First-principles data

With PBEsol + a wind-force scattering model, we obtain for the jump of one solute Si atom into a neighboring Ir vacancy in Ir [Fm-3m] (2.72 Å jump with fractional vector 0, 0.5, 0.5) (remark: the same calculation in r2SCAN missed its lab check; its sign is often wrong in transition metals) a K (= Z*$_{w}$·ρ, j ∥ jump direction, negative along the electron flow) of 53 μΩ·cm.